Computed values

Compound; System; Functional; Remark; Result
La on Ta's site in amorphous Ta50C25N25; mean over sites; RPBE on r2SCAN geometries; "not checked against measurements; a learned potential made the glass; only 1 site gave a value; sites were chosen for an easy hop of the host's atom"; energy barrier for hopping into an adjacent Ta vacancy 1.03 eV
amorphous Cu50Ta50 with one Ta atom replaced by B; mean over sites; r²SCAN; "not checked against measurements; a learned potential made the glass; other atoms move most in some hops; some hops don't start from their lowest state; only 1 site gave a value; sites were chosen for an easy hop of the host's atom"; energy barrier for hopping into an adjacent Ta vacancy 0.53 eV
amorphous Ru37Ta37N26 with one Ta atom replaced by Ge; mean over sites; RPBE on r2SCAN geometries; "not checked against measurements; a learned potential made the glass; only 1 site gave a value; sites were chosen for an easy hop of the host's atom"; energy barrier for hopping into an adjacent Ta vacancy 0.56 eV
Be on Ta's site in amorphous Ta50C25N25; mean over sites; PBEsol on r2SCAN geometries; "not checked against measurements; a learned potential made the glass; only 2 sites gave a value; sites were chosen for an easy hop of the host's atom"; energy barrier for hopping into an adjacent Ta vacancy 0.36 eV
amorphous Ru37Ta37N26 with one Ta atom replaced by Re; mean over sites; r²SCAN; "not checked against measurements; a learned potential made the glass; only 2 sites gave a value; sites were chosen for an easy hop of the host's atom"; energy barrier for hopping into an adjacent Ta vacancy 1.55 eV
amorphous Ta4N with one Ta atom replaced by Zr; mean over sites; PBEsol on r2SCAN geometries; "not checked against measurements; a learned potential made the glass; only 1 site gave a value; sites were chosen for an easy hop of the host's atom"; "energy barrier for hopping into an adjacent Ta vacancy 0.73 eV; excess activation energy of vacancy-mediated hopping over Ta's own (hop barrier difference less vacancy binding) -0.97 eV"